{"compound": "B2 RuGa", "space_group": "Pm-3m", "method": "r²SCAN", "average DOS within approximately ±0.2 eV of the Fermi level [states/eV per atom]": 0.856, "mean Fermi speed [10⁵ m/s]": 4.962, "G_VRH [GPa]": 102.7, "modulus of elasticity (Hill average) [GPa]": 267.8, "elastic modulus C11 [GPa]": 332.1, "elastic modulus C12 [GPa]": 175.0}
{"compound": "Ga2SeTe2", "space_group": "R-3m", "method": "r²SCAN+D3(BJ)", "average DOS within approximately ±0.2 eV of the Fermi level [states/eV per atom]": 0.313}
{"compound": "Zr4CN2", "space_group": "I4/mmm", "system": "+1% [110] uniaxial strain", "method": "GGA-PBEsol", "average DOS within approximately ±0.2 eV of the Fermi level [states/eV per atom]": 0.516, "strain energy [meV atom⁻¹]": 1.039, "uniaxial stress σ (positive in tension) [GPa]": 2.433}
{"compound": "Ca2MoFeSi2", "space_group": "P-4m2", "system": "P = 6 GPa", "method": "GGA-PBEsol", "average DOS within approximately ±0.2 eV of the Fermi level [states/eV per atom]": 0.689, "spin polarization near the Fermi level [%]": 28.65, "maximum local spin moment [μB]": 2.024}